DFT results

formula & case & theory & remark & log10 of the equilibrium fractional coverage by the intact molecule at 250 °C, ignoring reactions \\
\hline
Cu2O(100) with bridging OH at an areal density of 5.6/nm², standing in for copper's native oxide & bis(ethylcyclopentadienyl)ruthenium adsorbed on a full inhibitor layer of ethanol (bound by EtOH + OH* → C2H5O* + H2O; 5.6 per nm²), 1.43 nm² cell, gas at 10 Pa & transition-state theory on rev-vdW-DF2//r2SCAN+rVV10 & not checked against measurements; with estimated vibrations & -10.5 \\